formula & symmetry & theory & lowest optical phonon frequency at Γ (imaginary shown as negative) [cm⁻¹] \\
\hline
Cs2 Cu1 K1 Rb2 Sb2 & R-3m & PBEsol & 34.33 \\